Relaxed structures from a DFT study of interstitial C at the coincidence interface of Si-terminated CoSi2(111) with Ta-terminated WC-type TaN(0001)

They can include metastable forms and reference structures, such as a clean host or a free molecule. Learned potentials proposed many of the starting structures, and made any amorphous part.

A slab (CCo35N36Si70Ta48), relaxed in r2SCAN with the first 45 atoms held:
190
Lattice="9.3964 3.255 0 -7.5171 6.51 0 0 0 37.41" pbc="T T F"
N -0.974 2.744 13.722
N -3.788 3.32 13.722
N 6.529 3.841 13.749
N 0.934 4.908 13.749
N -1.882 5.469 13.722
N -4.71 6.039 13.749
N -0.03 0.044 13.817
N 4.682 1.687 13.768
N 1.865 2.205 13.768
N 3.722 4.386 13.768
N 2.799 7.108 13.817
N -0.016 7.635 13.817
Ta -1.312 1.146 15.223
Ta 0.571 3.227 15.17
Ta -2.215 3.844 15.227
Ta -5.002 4.412 15.223
Ta 5.255 4.995 15.17
Ta -0.329 5.974 15.223
Ta -3.073 6.565 15.17
Ta 1.574 0.55 15.258
Ta 6.261 2.263 15.258
Ta 3.423 2.759 15.314
Ta 2.434 5.465 15.258
Ta 1.544 8.184 15.473
Si -0.207 0.553 17.38
Si 5.188 3.728 17.352
Si 1.702 3.803 17.352
Si 3.328 7.006 17.38
Si -0.368 7.228 17.38
Si -4.138 7.257 17.352
Si -2.215 3.844 17.686
Co -0.345 2.753 17.779
Co 7.234 2.831 17.846
Co -5.937 5.933 17.846
Co -2.204 6.009 17.779
Co 1.456 6.023 17.846
Co 5.302 6.026 17.779
Co 3.423 2.759 18.279
Si 1.526 1.652 18.813
Si -0.294 4.922 18.784
Si 7.155 4.897 18.784
Si -4.108 4.968 18.784
Si 3.413 4.956 18.813
Si -2.187 8.18 18.813
Si 1.544 8.184 18.778
Ta 1.543 0.589 6.506
Ta -1.275 1.131 6.505
Ta 6.243 2.217 6.506
Ta 3.423 2.76 6.504
Ta 0.605 3.302 6.502
Ta -2.215 3.845 6.5
Ta -5.035 4.388 6.505
Ta 5.302 4.929 6.502
Ta 2.483 5.473 6.506
Ta -0.335 6.016 6.505
Ta -3.155 6.558 6.502
Ta 1.544 8.185 6.511
N -0.022 0.045 7.985
N 4.677 1.676 7.98
N 1.858 2.216 7.98
N -0.962 2.758 7.977
N -3.782 3.303 7.977
N 6.555 3.844 7.98
N 3.735 4.387 7.98
N 0.918 4.93 7.98
N -1.901 5.473 7.977
N -4.721 6.015 7.98
N 2.795 7.101 7.985
N -0.02 7.643 7.985
Ta 1.543 0.589 9.412
Ta -1.275 1.13 9.409
Ta 6.243 2.216 9.412
Ta 3.423 2.759 9.409
Ta 0.605 3.301 9.405
Ta -2.215 3.844 9.401
Ta -5.036 4.388 9.409
Ta 5.301 4.929 9.405
Ta 2.483 5.473 9.412
Ta -0.334 6.016 9.409
Ta -3.154 6.558 9.405
Ta 1.544 8.184 9.424
N -0.024 0.041 10.88
N 4.678 1.679 10.866
N 1.86 2.213 10.866
N -0.964 2.755 10.858
N -3.784 3.306 10.857
N 6.554 3.842 10.863
N 3.732 4.386 10.866
N 0.92 4.93 10.862
N -1.897 5.473 10.857
N -4.722 6.017 10.863
N 2.793 7.104 10.88
N -0.017 7.643 10.88
Ta 1.541 0.589 12.331
Ta -1.28 1.123 12.32
Ta 6.244 2.214 12.331
Ta 3.423 2.759 12.331
Ta 0.607 3.297 12.304
Ta -2.215 3.844 12.299
Ta -5.038 4.396 12.32
Ta 5.297 4.929 12.304
Ta 2.485 5.475 12.331
Ta -0.325 6.014 12.321
Ta -3.152 6.562 12.304
Ta 1.544 8.184 12.376
Si -0.341 2.751 20.26
Si 7.19 2.761 20.268
Si -5.969 6.004 20.268
Si -2.2 6.015 20.26
Si 1.538 6.013 20.269
Si 5.297 6.025 20.258
Si 3.431 2.759 20.477
Co -4.084 4.933 21.031
Co -0.337 4.919 21.032
Co 7.17 4.936 21.029
Co 1.548 8.177 21.032
Co 1.514 1.655 21.062
Co 3.426 4.969 21.071
Co -2.175 8.165 21.073
Si -0.365 0.576 21.812
Si -2.216 3.844 21.837
Si 1.539 3.848 21.846
Si -4.088 7.092 21.848
Si 3.433 7.127 21.846
Si 5.309 3.85 21.859
Si -0.309 7.079 21.852
Si 7.176 4.929 23.349
Si 1.549 8.177 23.348
Si 1.554 1.675 23.366
Si -4.078 4.933 23.353
Si -0.325 4.932 23.351
Si 3.433 4.935 23.384
Si -2.204 8.179 23.38
Co -0.339 0.582 24.083
Co -2.205 3.844 24.139
Co 1.551 3.842 24.135
Co -4.085 7.103 24.144
Co 3.437 7.113 24.14
Co 5.306 3.836 24.161
Co -0.32 7.096 24.153
Si -0.332 2.757 24.882
Si 3.43 2.76 24.927
Si 7.181 2.753 24.911
Si -5.964 6.016 24.893
Si -2.203 6.01 24.893
Si 1.563 6.012 24.899
Si 5.31 6.015 24.907
Si -0.345 0.576 26.305
Si -2.2 3.844 26.439
Si 1.551 3.85 26.413
Si -4.063 7.075 26.424
Si -0.321 7.104 26.448
Si 3.429 7.11 26.439
Si 5.307 3.844 26.459
Co -0.333 2.709 27.209
Co -6 6.037 27.223
Co -2.191 6.014 27.211
Co 1.559 5.984 27.21
Co 5.292 6.04 27.216
Co 3.429 2.75 27.267
Co 7.228 2.779 27.254
Si 1.586 1.694 27.782
Si -4.065 4.937 27.983
Si -0.312 4.924 27.962
Si 3.443 4.953 28.005
Si 7.1 4.968 27.965
Si 1.55 8.093 27.961
Si -2.179 8.171 27.998
Co -0.282 0.621 28.679
Si 3.525 2.812 29.507
Si -0.381 2.85 29.468
Si -5.901 5.907 29.477
Si -2.099 5.969 29.514
Si 1.59 6.087 29.539
Si 7.087 2.686 29.573
Si 5.339 6.032 29.557
Co 1.585 8.336 30.25
Co -0.196 4.87 30.283
Co 3.433 4.902 30.321
Co 7.316 4.888 30.254
Co -4.062 5.025 30.318
Co -2.304 8.112 30.319
Si -0.02 0.775 31.046
Si 1.609 3.628 31.021
Si -2.202 3.845 30.951
Si 5.368 3.867 30.96
Si -0.289 7.091 30.957
Si 3.434 7.096 30.955
Si -4.292 7.245 31.044
C 1.638 1.741 31.214

A slab (Co35N36Si70Ta48), relaxed in r2SCAN with the first 45 atoms held:
189
Lattice="9.3964 3.255 0 -7.5171 6.51 0 0 0 37.41" pbc="T T F"
N -0.974 2.744 13.722
N -3.788 3.32 13.722
N 6.529 3.841 13.749
N 0.934 4.908 13.749
N -1.882 5.469 13.722
N -4.71 6.039 13.749
N -0.03 0.044 13.817
N 4.682 1.687 13.768
N 1.865 2.205 13.768
N 3.722 4.386 13.768
N 2.799 7.108 13.817
N -0.016 7.635 13.817
Ta -1.312 1.146 15.223
Ta 0.571 3.227 15.17
Ta -2.215 3.844 15.227
Ta -5.002 4.412 15.223
Ta 5.255 4.995 15.17
Ta -0.329 5.974 15.223
Ta -3.073 6.565 15.17
Ta 1.574 0.55 15.258
Ta 6.261 2.263 15.258
Ta 3.423 2.759 15.314
Ta 2.434 5.465 15.258
Ta 1.544 8.184 15.473
Si -0.207 0.553 17.38
Si 5.188 3.728 17.352
Si 1.702 3.803 17.352
Si 3.328 7.006 17.38
Si -0.368 7.228 17.38
Si -4.138 7.257 17.352
Si -2.215 3.844 17.686
Co -0.345 2.753 17.779
Co 7.234 2.831 17.846
Co -5.937 5.933 17.846
Co -2.204 6.009 17.779
Co 1.456 6.023 17.846
Co 5.302 6.026 17.779
Co 3.423 2.759 18.279
Si 1.526 1.652 18.813
Si -0.294 4.922 18.784
Si 7.155 4.897 18.784
Si -4.108 4.968 18.784
Si 3.413 4.956 18.813
Si -2.187 8.18 18.813
Si 1.544 8.184 18.778
Ta 1.543 0.589 6.506
Ta -1.275 1.131 6.505
Ta 6.243 2.217 6.506
Ta 3.423 2.76 6.504
Ta 0.605 3.302 6.502
Ta -2.215 3.845 6.5
Ta -5.035 4.388 6.505
Ta 5.302 4.929 6.502
Ta 2.483 5.473 6.506
Ta -0.335 6.016 6.505
Ta -3.155 6.558 6.502
Ta 1.544 8.185 6.511
N -0.022 0.045 7.985
N 4.677 1.676 7.98
N 1.858 2.216 7.98
N -0.962 2.758 7.977
N -3.782 3.303 7.977
N 6.555 3.844 7.98
N 3.735 4.387 7.98
N 0.918 4.93 7.98
N -1.9 5.473 7.977
N -4.721 6.015 7.98
N 2.795 7.101 7.985
N -0.02 7.643 7.985
Ta 1.543 0.589 9.412
Ta -1.275 1.13 9.409
Ta 6.243 2.216 9.412
Ta 3.423 2.759 9.409
Ta 0.605 3.301 9.405
Ta -2.215 3.844 9.401
Ta -5.036 4.388 9.409
Ta 5.301 4.929 9.405
Ta 2.483 5.473 9.412
Ta -0.334 6.016 9.409
Ta -3.154 6.558 9.405
Ta 1.544 8.184 9.424
N -0.024 0.041 10.88
N 4.678 1.679 10.866
N 1.86 2.213 10.866
N -0.964 2.755 10.858
N -3.784 3.306 10.857
N 6.554 3.842 10.863
N 3.732 4.386 10.866
N 0.92 4.93 10.862
N -1.896 5.473 10.857
N -4.722 6.017 10.863
N 2.793 7.104 10.88
N -0.017 7.643 10.88
Ta 1.541 0.589 12.331
Ta -1.28 1.123 12.32
Ta 6.244 2.214 12.331
Ta 3.423 2.759 12.331
Ta 0.607 3.297 12.304
Ta -2.215 3.844 12.299
Ta -5.039 4.396 12.32
Ta 5.297 4.929 12.304
Ta 2.485 5.475 12.331
Ta -0.325 6.014 12.321
Ta -3.152 6.562 12.304
Ta 1.544 8.184 12.376
Si -0.34 2.751 20.259
Si 7.189 2.762 20.268
Si -5.969 6.005 20.268
Si -2.201 6.015 20.259
Si 1.539 6.015 20.269
Si 5.296 6.026 20.258
Si 3.43 2.762 20.474
Co -4.083 4.934 21.032
Co -0.336 4.92 21.032
Co 7.171 4.937 21.029
Co 1.547 8.179 21.034
Co 1.513 1.656 21.065
Co 3.425 4.971 21.072
Co -2.176 8.165 21.071
Si -0.364 0.577 21.811
Si -2.214 3.844 21.837
Si 1.539 3.848 21.843
Si -4.088 7.093 21.846
Si -0.31 7.08 21.847
Si 3.431 7.129 21.846
Si 5.308 3.851 21.853
Si 7.18 4.931 23.349
Si 1.552 1.676 23.37
Si -4.077 4.931 23.353
Si -0.326 4.936 23.353
Si 3.431 4.936 23.383
Si -2.208 8.178 23.378
Si 1.549 8.182 23.352
Co -0.335 0.589 24.084
Co -2.201 3.843 24.141
Co 1.546 3.841 24.134
Co 5.309 3.837 24.15
Co -4.091 7.098 24.142
Co -0.325 7.1 24.145
Co 3.435 7.117 24.141
Si -0.331 2.759 24.897
Si 3.429 2.76 24.908
Si 7.185 2.757 24.903
Si -5.968 6.018 24.904
Si -2.208 6.012 24.889
Si 1.555 6.013 24.887
Si 5.309 6.015 24.883
Si -0.331 0.59 26.318
Si -2.192 3.844 26.442
Si 1.551 3.823 26.421
Si 5.318 3.842 26.448
Si -4.089 7.081 26.429
Si -0.331 7.106 26.441
Si 3.411 7.119 26.439
Co -0.315 2.697 27.238
Co 3.453 2.75 27.222
Co 7.253 2.792 27.243
Co -2.206 6.018 27.198
Co 1.541 5.969 27.183
Co 5.284 6.042 27.177
Co -6.018 6.055 27.242
Si 1.621 1.711 27.925
Si 7.108 4.985 27.939
Si 1.553 8.079 27.944
Si -4.101 4.937 27.968
Si -0.338 4.915 27.969
Si 3.442 4.927 27.971
Si -2.182 8.188 27.981
Co -0.265 0.621 28.764
Si 3.368 2.715 29.535
Si 7.109 2.711 29.539
Si -0.315 2.826 29.524
Si -5.919 5.992 29.54
Si -2.205 6.005 29.502
Si 1.553 6.013 29.496
Si 5.316 6.007 29.497
Co 7.267 4.927 30.218
Co 1.559 8.231 30.221
Co -4.118 4.923 30.28
Co -0.318 4.914 30.286
Co 3.446 4.89 30.269
Co -2.259 8.18 30.285
Si -2.249 3.856 30.904
Si 1.575 3.931 30.924
Si 5.355 3.869 30.885
Si 3.409 7.044 30.887
Si -4.037 7.054 30.936
Si -0.338 7.1 30.907
Si 8.845 3.705 31.209

A slab (CCo35N36Si70Ta48), relaxed in r2SCAN with the first 45 atoms held:
190
Lattice="9.3964 3.255 0 -7.5171 6.51 0 0 0 37.41" pbc="T T F"
N -0.974 2.744 13.722
N -3.788 3.32 13.722
N 6.529 3.841 13.749
N 0.934 4.908 13.749
N -1.882 5.469 13.722
N -4.71 6.039 13.749
N -0.03 0.044 13.817
N 4.682 1.687 13.768
N 1.865 2.205 13.768
N 3.722 4.386 13.768
N 2.799 7.108 13.817
N -0.016 7.635 13.817
Ta -1.312 1.146 15.223
Ta 0.571 3.227 15.17
Ta -2.215 3.844 15.227
Ta -5.002 4.412 15.223
Ta 5.255 4.995 15.17
Ta -0.329 5.974 15.223
Ta -3.073 6.565 15.17
Ta 1.574 0.55 15.258
Ta 6.261 2.263 15.258
Ta 3.423 2.759 15.314
Ta 2.434 5.465 15.258
Ta 1.544 8.184 15.473
Si -0.207 0.553 17.38
Si 5.188 3.728 17.352
Si 1.702 3.803 17.352
Si 3.328 7.006 17.38
Si -0.368 7.228 17.38
Si -4.138 7.257 17.352
Si -2.215 3.844 17.686
Co -0.345 2.753 17.779
Co 7.234 2.831 17.846
Co -5.937 5.933 17.846
Co -2.204 6.009 17.779
Co 1.456 6.023 17.846
Co 5.302 6.026 17.779
Co 3.423 2.759 18.279
Si 1.526 1.652 18.813
Si -0.294 4.922 18.784
Si 7.155 4.897 18.784
Si -4.108 4.968 18.784
Si 3.413 4.956 18.813
Si -2.187 8.18 18.813
Si 1.544 8.184 18.778
Ta 1.543 0.589 6.506
Ta -1.275 1.131 6.505
Ta 6.243 2.217 6.506
Ta 3.423 2.76 6.504
Ta 0.605 3.302 6.502
Ta -2.215 3.845 6.5
Ta -5.035 4.388 6.505
Ta 5.302 4.929 6.502
Ta 2.483 5.473 6.506
Ta -0.335 6.016 6.505
Ta -3.155 6.558 6.502
Ta 1.544 8.185 6.511
N -0.022 0.045 7.984
N 4.677 1.676 7.98
N 1.858 2.216 7.98
N -0.962 2.758 7.977
N -3.782 3.303 7.977
N 6.555 3.844 7.98
N 3.735 4.387 7.98
N 0.918 4.93 7.98
N -1.9 5.473 7.977
N -4.721 6.015 7.98
N 2.795 7.101 7.984
N -0.02 7.643 7.985
Ta 1.543 0.589 9.412
Ta -1.275 1.13 9.409
Ta 6.243 2.216 9.412
Ta 3.423 2.759 9.409
Ta 0.605 3.301 9.405
Ta -2.215 3.844 9.401
Ta -5.036 4.388 9.409
Ta 5.301 4.929 9.405
Ta 2.483 5.473 9.412
Ta -0.334 6.016 9.409
Ta -3.154 6.558 9.405
Ta 1.544 8.184 9.424
N -0.024 0.041 10.88
N 4.678 1.679 10.866
N 1.86 2.213 10.866
N -0.964 2.755 10.858
N -3.784 3.306 10.857
N 6.554 3.842 10.863
N 3.732 4.386 10.866
N 0.92 4.93 10.862
N -1.896 5.473 10.857
N -4.722 6.017 10.863
N 2.793 7.104 10.88
N -0.017 7.643 10.88
Ta 1.541 0.589 12.331
Ta -1.28 1.123 12.32
Ta 6.244 2.214 12.331
Ta 3.423 2.759 12.331
Ta 0.607 3.297 12.304
Ta -2.215 3.844 12.299
Ta -5.039 4.396 12.32
Ta 5.297 4.929 12.304
Ta 2.485 5.475 12.331
Ta -0.325 6.014 12.321
Ta -3.152 6.562 12.304
Ta 1.544 8.184 12.376
Si -0.34 2.748 20.259
Si 7.188 2.763 20.27
Si -5.971 6.007 20.272
Si -2.201 6.014 20.259
Si 1.539 6.015 20.27
Si 5.297 6.022 20.258
Si 3.425 2.758 20.472
Co -4.084 4.932 21.028
Co -0.334 4.919 21.031
Co 7.173 4.934 21.029
Co 1.543 8.183 21.035
Co 1.51 1.655 21.07
Co 3.424 4.967 21.07
Co -2.179 8.163 21.069
Si -0.365 0.578 21.834
Si -2.214 3.843 21.826
Si 1.538 3.847 21.847
Si 5.309 3.846 21.846
Si -4.092 7.091 21.839
Si -0.312 7.078 21.841
Si 3.428 7.128 21.831
Si -4.09 4.93 23.349
Si 1.538 1.676 23.38
Si -0.331 4.927 23.353
Si 3.429 4.928 23.38
Si 7.177 4.929 23.351
Si -2.208 8.176 23.379
Si 1.546 8.184 23.358
Co -0.348 0.59 24.122
Co -2.215 3.844 24.119
Co 1.547 3.847 24.141
Co 5.308 3.835 24.14
Co -4.097 7.097 24.127
Co -0.324 7.091 24.132
Co 3.43 7.103 24.116
Si -0.336 2.759 24.885
Si 3.426 2.755 24.906
Si 7.183 2.75 24.909
Si -5.978 6.016 24.886
Si -2.214 6.011 24.889
Si 1.554 6.017 24.907
Si 5.306 6.01 24.883
Si -0.343 0.599 26.417
Si -2.209 3.843 26.425
Si 5.312 3.828 26.447
Si 1.554 3.858 26.443
Si -4.097 7.092 26.424
Si -0.337 7.09 26.432
Si 3.428 7.09 26.409
Co 3.428 2.745 27.208
Co 7.204 2.739 27.222
Co -0.334 2.764 27.192
Co -6 5.998 27.189
Co -2.215 6.014 27.196
Co 1.554 6.035 27.223
Co 5.296 6.012 27.183
Si 1.536 1.709 27.97
Si -4.063 4.901 27.961
Si -0.329 4.94 27.979
Si 3.426 4.912 27.976
Si 7.178 4.923 27.954
Si -2.206 8.18 28.009
Si 1.543 8.178 27.991
Si -5.75 6.128 29.322
Si 3.416 2.739 29.514
Si 7.244 2.724 29.517
Si -0.336 2.768 29.482
Si -2.227 6.008 29.487
Si 5.308 6.006 29.477
Si 1.545 6.072 29.518
C 1.293 8.031 30.103
Co 7.161 4.881 30.246
Co 1.538 1.621 30.318
Co -4.114 4.939 30.311
Co 3.362 4.93 30.274
Co -0.319 4.954 30.262
Co -2.165 8.193 30.308
Si -2.213 3.825 30.885
Si 1.519 3.789 30.895
Si 5.25 3.861 30.878
Si -0.311 7.099 30.923
Si -4.056 7.121 30.974
Si -0.425 0.881 31.142
Si 3.64 6.873 31.147
Co 2.745 8.872 31.148

A slab (Co35N36Si70Ta48), relaxed in r2SCAN with the first 45 atoms held:
189
Lattice="9.3964 3.255 0 -7.5171 6.51 0 0 0 37.41" pbc="T T F"
N -0.974 2.744 13.722
N -3.788 3.32 13.722
N 6.529 3.841 13.749
N 0.934 4.908 13.749
N -1.882 5.469 13.722
N -4.71 6.039 13.749
N -0.03 0.044 13.817
N 4.682 1.687 13.768
N 1.865 2.205 13.768
N 3.722 4.386 13.768
N 2.799 7.108 13.817
N -0.016 7.635 13.817
Ta -1.312 1.146 15.223
Ta 0.571 3.227 15.17
Ta -2.215 3.844 15.227
Ta -5.002 4.412 15.223
Ta 5.255 4.995 15.17
Ta -0.329 5.974 15.223
Ta -3.073 6.565 15.17
Ta 1.574 0.55 15.258
Ta 6.261 2.263 15.258
Ta 3.423 2.759 15.314
Ta 2.434 5.465 15.258
Ta 1.544 8.184 15.473
Si -0.207 0.553 17.38
Si 5.188 3.728 17.352
Si 1.702 3.803 17.352
Si 3.328 7.006 17.38
Si -0.368 7.228 17.38
Si -4.138 7.257 17.352
Si -2.215 3.844 17.686
Co -0.345 2.753 17.779
Co 7.234 2.831 17.846
Co -5.937 5.933 17.846
Co -2.204 6.009 17.779
Co 1.456 6.023 17.846
Co 5.302 6.026 17.779
Co 3.423 2.759 18.279
Si 1.526 1.652 18.813
Si -0.294 4.922 18.784
Si 7.155 4.897 18.784
Si -4.108 4.968 18.784
Si 3.413 4.956 18.813
Si -2.187 8.18 18.813
Si 1.544 8.184 18.778
Ta 1.543 0.589 6.506
Ta -1.275 1.131 6.505
Ta 6.243 2.217 6.506
Ta 3.423 2.76 6.504
Ta 0.605 3.302 6.502
Ta -2.215 3.845 6.5
Ta -5.035 4.388 6.505
Ta 5.302 4.929 6.502
Ta 2.483 5.473 6.506
Ta -0.335 6.016 6.505
Ta -3.155 6.558 6.502
Ta 1.544 8.185 6.511
N -0.022 0.045 7.985
N 4.677 1.676 7.98
N 1.858 2.216 7.98
N -0.962 2.758 7.977
N -3.782 3.303 7.977
N 6.555 3.844 7.98
N 3.735 4.387 7.98
N 0.918 4.93 7.98
N -1.9 5.473 7.977
N -4.721 6.015 7.98
N 2.795 7.101 7.985
N -0.02 7.643 7.985
Ta 1.543 0.589 9.412
Ta -1.275 1.13 9.409
Ta 6.243 2.216 9.412
Ta 3.423 2.759 9.409
Ta 0.605 3.301 9.405
Ta -2.215 3.844 9.401
Ta -5.036 4.388 9.409
Ta 5.301 4.929 9.405
Ta 2.483 5.473 9.412
Ta -0.334 6.016 9.409
Ta -3.154 6.558 9.405
Ta 1.544 8.184 9.424
N -0.024 0.041 10.88
N 4.678 1.679 10.866
N 1.86 2.213 10.866
N -0.964 2.755 10.858
N -3.784 3.306 10.857
N 6.554 3.842 10.863
N 3.732 4.386 10.866
N 0.92 4.93 10.862
N -1.897 5.473 10.857
N -4.722 6.017 10.863
N 2.793 7.104 10.88
N -0.017 7.643 10.88
Ta 1.541 0.589 12.331
Ta -1.28 1.123 12.32
Ta 6.244 2.214 12.331
Ta 3.423 2.759 12.331
Ta 0.607 3.297 12.304
Ta -2.215 3.844 12.299
Ta -5.039 4.396 12.32
Ta 5.297 4.929 12.304
Ta 2.485 5.475 12.331
Ta -0.325 6.014 12.321
Ta -3.152 6.562 12.304
Ta 1.544 8.184 12.376
Si -0.341 2.749 20.259
Si 7.189 2.764 20.269
Si -5.972 6.006 20.27
Si -2.201 6.015 20.259
Si 1.539 6.016 20.268
Si 5.297 6.024 20.259
Si 3.425 2.758 20.472
Co -4.084 4.934 21.031
Co -0.335 4.919 21.03
Co 7.174 4.934 21.031
Co 1.544 8.182 21.034
Co 1.509 1.654 21.07
Co 3.425 4.968 21.07
Co -2.178 8.164 21.071
Si -0.364 0.576 21.839
Si -2.214 3.843 21.832
Si 1.538 3.846 21.846
Si 5.309 3.848 21.849
Si -4.092 7.092 21.846
Si -0.311 7.079 21.841
Si 3.429 7.128 21.838
Si 1.539 1.674 23.38
Si -4.085 4.931 23.353
Si -0.334 4.926 23.352
Si 3.43 4.934 23.379
Si 7.181 4.929 23.353
Si -2.212 8.179 23.381
Si 1.547 8.183 23.355
Co -0.343 0.586 24.127
Co -2.211 3.841 24.128
Co 1.546 3.846 24.138
Co 5.308 3.841 24.143
Co -4.1 7.097 24.138
Co -0.327 7.091 24.131
Co 3.435 7.109 24.124
Si -0.332 2.756 24.887
Si 3.424 2.759 24.901
Si 7.182 2.751 24.9
Si -5.977 6.016 24.899
Si -2.215 6.012 24.886
Si 1.555 6.016 24.884
Si 5.309 6.014 24.893
Si -0.339 0.592 26.415
Si -2.202 3.843 26.436
Si 1.555 3.85 26.44
Si 5.318 3.841 26.449
Si -4.106 7.092 26.437
Si -0.336 7.096 26.424
Si 3.436 7.086 26.411
Co -0.326 2.744 27.197
Co 7.197 2.748 27.212
Co 3.433 2.756 27.199
Co -6.007 5.987 27.221
Co -2.212 6.019 27.19
Co 1.551 6.022 27.184
Co 5.309 6.019 27.204
Si 1.562 1.703 27.98
Si -4.055 4.914 27.977
Si -0.328 4.917 27.958
Si 3.43 4.925 27.972
Si 7.185 4.929 27.974
Si -2.221 8.189 27.987
Si 1.516 8.155 27.968
Si -5.869 6.058 29.377
Si 7.21 2.737 29.493
Si -0.292 2.76 29.506
Si 3.448 2.796 29.507
Si -2.214 6.029 29.491
Si 5.353 6.024 29.513
Si 1.544 6.065 29.473
Co -0.293 4.96 30.239
Co 1.593 1.682 30.283
Co -4.05 4.926 30.281
Co 7.25 4.855 30.273
Co 3.396 5.033 30.273
Co -2.182 8.23 30.293
Si -2.162 3.815 30.878
Si 1.567 3.84 30.875
Si 5.265 3.906 30.902
Si -0.406 7.064 30.902
Si -4.03 7.116 31.021
Si -0.31 0.68 31.121
Si 3.516 7.065 31.127
Co -6.008 5.985 31.485
